θ-alumina, Mg(Al)–F(O) center, in its lowest form at each charge by HSE06 (remark: a charge isn't stable at this strain; not checked against measurements) -> E_form(ε_biax = +2%) − E_form(ε_biax = 0), (001) plane, q = -2, EF = EV -279 meV